Calculated properties

According to ωB97M-V//r2SCAN+rVV10, H2O adsorbed on β-Si3N4(0001) with 6.0 Si-H and 6.0 NH per nm² (coverage 0.67 per nm², intact) (remark: not checked against measurements) has an adsorption energy (negative if bound) of -0.37 eV.
According to optB88-vdW//rev-vdW-DF2, CH3CHO* on Mo(110) (remark: the same calculation in rev-vdW-DF2 missed its lab check) has an adsorption energy E_ads (negative = bound) of -2.10 eV and an energy of formation from CH4(g), H2O(g) and H2(g) of 0.39 eV.
At the r2SCAN+rVV10//rev-vdW-DF2 level, Al(CH3)2Cl on Al-terminated gamma-TiAl(110) (remark: the same calculation in rev-vdW-DF2 missed its lab check; the slab's lower magnetic state isn't used) shows an adsorption energy E_ads (negative = bound) of -1.48 eV and a formation energy (reference phases: Al(s), CH4(g), HCl(g), H2(g)) of -1.26 eV.
According to r2SCAN+rVV10, Mo(NMe2)4 adsorbed on bare Co(0001) (coverage 0.68 per nm², intact) (remark: this method missed its lab check) has an adsorption energy (negative if bound) of -2.94 eV.
According to rev-vdW-DF2//r2SCAN+rVV10, MeOH adsorbed on bare anatase TiO2(101) (coverage 0.86 per nm², intact) has an adsorption energy (negative if bound) of -1.02 eV.
According to RPA@PBEsol//r2SCAN+rVV10, H2O adsorbed on bare Ru(0001) (coverage 0.99 per nm², intact) (remark: this method missed its lab check) has an adsorption energy (negative if bound) of -0.46 eV.
At the r2SCAN+rVV10 level, H2S on 4H-SiC(0001) terminated by one OH group per surface Si atom (coverage 1.02 per nm², intact) (remark: not checked against measurements; an idealized termination) shows an adsorption energy (negative if bound) of -0.23 eV.
At the rev-vdW-DF2//r2SCAN+rVV10 level, atomic F on adsorbate-free rutile SnO2(110) (coverage 0.78 per nm²) (remark: not checked against measurements; the gap nearly closes, so it's sensitive to the cell and method; depends on the slab's thickness) shows an adsorption energy (negative if bound) of -2.73 eV and an adsorption energy relative to ½ F2 of -1.56 eV.
At the vdW-DF2 level, AlCl3 on O-precovered Ir(111) (quarter monolayer, fcc hollows, 2×2 periodicity) (coverage 0.98 per nm², intact) (remark: not checked against measurements; counts from the monomer, though the vapour can be largely dimers) shows an adsorption energy (negative if bound) of -1.66 eV.
At the r2SCAN+rVV10//rev-vdW-DF2 level, the cyclo[CH(CH2CH3)CH2CH2CH2CH2] ring on the Ru/Si termination of CsCl-type RuSi(110) (remark: the same calculation in rev-vdW-DF2 missed its lab check) shows an adsorption energy E_ads (negative = bound) of -0.88 eV and a formation energy relative to CH4(g) and H2(g) of 4.38 eV.
At the optB88-vdW//rev-vdW-DF2 level, H2O on Si-terminated NbSi2(10-12) (remark: the same calculation in rev-vdW-DF2 missed its lab check) shows an adsorption energy E_ads (negative = bound) of -0.47 eV.
At the optB88-vdW//rev-vdW-DF2 level, NiCp(NO) adsorbed on Ni/Si-terminated NiSi(111) (remark: the same calculation in rev-vdW-DF2 missed its lab check) shows an adsorption energy E_ads (negative = bound) of -2.86 eV and a ΔEf (vs. Ni(s), CH4(g), NH3(g), H2O(g), H2(g)) of 6.27 eV.